r²SCAN predicts that Sr3Os2Tc2O12 (space group Cm) has a magnetic moment of 0.00 Bohr magnetons per atom. r²SCAN predicts that Li<sub>4</sub>Ca<sub>3</sub>Si<sub>2</sub>N<sub>6</sub> (space group P-1, No. 2) has a calculated density of 2.88 g/cc and an E<sub>coh</sub> of 4.52 eV atom⁻¹. r²SCAN predicts that Cs8LaFe (space group P-3m1) has a maximum atomic magnetic moment μ<sub>max</sub> of 3.16 Bohr magnetons and an abs(P(E<sub>F</sub>)) of 5 %. r2SCAN+rVV10 gives Hg<sub>4</sub>OF<sub>2</sub> (space group Fdd2, No. 43) a theoretical VBM–CBM gap of 1.31 eV. HSE gives CsAu<sub>2</sub>Sb (space group R-3m, No. 166) a theoretical VBM–CBM gap of 1.81 eV. r2SCAN+U predicts that CdNi<sub>2</sub>F<sub>9</sub> (space group P1, No. 1) has a calculated density of 4.68 g/cc and an energy above the convex hull of competing phases of 66 meV atom⁻¹. DD-r2SCANH with spin-orbit coupling predicts that Sr<sub>2</sub>Br<sub>3</sub> (space group P6<sub>3</sub>mc, No. 186) has a theoretical VBM–CBM gap of 1.85 eV. GGA-PBE predicts that La3GaBr3 (space group Pm-3m) has a magnetic moment of 0.00 Bohr magnetons per atom. r2SCAN+U gives Li3Ni2Sc3O8 (space group F222) a calculated density of 4.26 g/cc and an energy above the convex hull of competing phases of 27 meV atom⁻¹. r²SCAN predicts that Tl<sub>6</sub>Cr<sub>2</sub>O<sub>7</sub> (space group P-6, No. 174) has a calculated density of 7.84 g/cc, an energy above the convex hull of competing phases of 150 meV atom⁻¹, an E<sub>coh</sub> of 3.80 eV atom⁻¹ and a DOS at E<sub>F</sub> of 0.21 per eV per atom. r2SCAN+U gives Li<sub>3</sub>MnF<sub>7</sub> (space group R3m, No. 160) a calculated density of 2.53 g/cc and an energy above the convex hull of competing phases of 80 meV atom⁻¹. GGA-PBEsol predicts that SrCa<sub>2</sub>N<sub>2</sub> (space group P-3m1, No. 164) has a magnetic moment of 0.00 Bohr magnetons per atom. GGA-PBE gives ScTaCo<sub>2</sub>Sb<sub>2</sub> (space group I-42d, No. 122) a V/N of 18.1 A^3/atom. r2SCAN with independent particles and HSE06's gap gives CsLiSO<sub>4</sub> (space group P6<sub>3</sub>, No. 173) (gap: HSE06, wavelength: 589, thickness: 500) a high-frequency dielectric constant ε<sub>∞</sub> in the independent-particle approximation of 2.40. r²SCAN predicts that B<sub>4</sub>P<sub>2</sub>O<sub>11</sub> (space group Cm, No. 8) has an E<sub>form</sub> of -2.46 eV atom⁻¹. r2SCAN+rVV10 gives Rb<sub>4</sub>Tl<sub>4</sub>SrO<sub>5</sub> (space group I4/mmm, No. 139) a theoretical VBM–CBM gap of 0.40 eV. the Bethe-Salpeter equation (on r2SCAN's bands) predicts that Cs<sub>2</sub>AgIBr<sub>2</sub> (space group Pnma, No. 62) has a BSE-calculated electron–hole binding energy of the lowest-lying spin-singlet exciton of 0.789 eV. spin-polarised G0W0 from HSE06 (with PBE+U's spin-orbit coupling added) predicts that NaNiF<sub>3</sub> (space group Cmcm, No. 63) has a conduction-band-edge exchange splitting ΔE<sub>ex</sub> (G₀W₀/HSE06 + SOC) of 0.00 eV, a HSE06+G0W0 band gap with spin-orbit coupling of 8.68 eV and a separation between the CBM and the lowest empty d state in spin-orbit-corrected one-shot GW starting from HSE06 of 0.72 eV. r2SCAN+rVV10 predicts that CsCdAs (space group Cmcm, No. 63) has a V/N of 32.9 A^3/atom. r2SCAN+U gives Cr8O11 (space group P2) a magnetic moment of 0.00 Bohr magnetons per atom. HSE predicts that LaGdCl<sub>6</sub> (space group P-1, No. 2) has a theoretical VBM–CBM gap of 5.45 eV. r²SCAN gives SrEuFe<sub>4</sub>P<sub>4</sub> (space group P4/mmm, No. 123) a maximum atomic magnetic moment μ<sub>max</sub> of 6.75 Bohr magnetons, a magnetisation μ<sub>0M</sub> of 0.00 T, an abs(P(E<sub>F</sub>)) of 0.0 % and an energy of the lowest non-ferromagnetic order relative to the ferromagnetic state of -103.9 meV per magnetic atom. r²SCAN gives PbMn<sub>3</sub>O<sub>6</sub> (space group R3, No. 146) a theoretical VBM–CBM gap of 0.87 eV. r2SCANh gives Lu<sub>3</sub>Sb<sub>5</sub>O<sub>12</sub> (space group I-43m, No. 217) a V/N of 15.1 A^3/atom. PBE+U gives Ni(OH)F (space group Pmn2<sub>1</sub>, No. 31) a V/N of 9.1 A^3/atom. PBE0 predicts that PbFCl-type BaClF has a theoretical VBM–CBM gap of 7.59 eV. In the lab, NaCl (Fm-3m) shows a formation enthalpy of -411.15 kJ/mol (298.15 K). r²SCAN gives NaCl an E<sub>form</sub> of -2.10 eV atom⁻¹. r²SCAN predicts that Li<sub>2</sub>PdF<sub>4</sub> (space group P2<sub>1</sub>/c, No. 14) has a maximum atomic magnetic moment μ<sub>max</sub> of 1.37 Bohr magnetons, a magnetisation μ<sub>0M</sub> of 0.00 T and an energy of the lowest non-ferromagnetic order relative to the ferromagnetic state of -61 meV per magnetic atom. r2SCAN+U predicts that Na<sub>2</sub>MnOF<sub>4</sub> (space group Immm, No. 71) has an E<sub>form</sub> of -2.60 eV atom⁻¹. r²SCAN gives Lu2CuRuO6 (space group P21/m) an E<sub>form</sub> of -2.39 eV atom⁻¹. r2SCAN+rVV10 gives BaMn<sub>2</sub>P<sub>2</sub> (space group I4/mmm, No. 139) a calculated density of 4.91 g/cc and an E<sub>coh</sub> of 4.31 eV atom⁻¹. GGA-PBE predicts that Mn<sub>3</sub>FeCo<sub>4</sub>P<sub>4</sub> (space group Pm, No. 6) has a maximum atomic magnetic moment μ<sub>max</sub> of 2.67 Bohr magnetons, a magnetisation μ<sub>0M</sub> of 0.96 T, an abs(P(E<sub>F</sub>)) of 36 % and an energy of the lowest non-ferromagnetic order relative to the ferromagnetic state of 119 meV per magnetic atom.